Calculated properties

At the PBEsol level, monoclinic LaGaOSeS [P21/m, No. 11] shows a bulk modulus of 80 GPa.
According to PBEsol, trigonal LaMgAg2In2 [P-3m1, No. 164] has a bulk modulus of 65 GPa.
At the PET-MAD-S 1.6 (machine-learned potential) level, trigonal LaAlWO6 [P312, No. 149] shows a bulk modulus of 150 GPa.
At the LDA level, IrGaGe [F-43m] shows a bulk modulus of 158 GPa.
According to PBEsol, cubic Y2Rh [Fm-3m, No. 225] has a bulk modulus of 76 GPa.
According to SOGGA11, cubic RuRhCdSn [F-43m, No. 216] has a bulk modulus of 152 GPa.
At the MACE-MPA-0 (machine-learned potential) level, orthorhombic LiPr2S3H [Immm, No. 71] shows a bulk modulus of 77 GPa.
At the PET-OMAD-S (machine-learned potential) level, tetragonal Hf3TiCN3 [P4mm, No. 99] shows a bulk modulus of 248 GPa.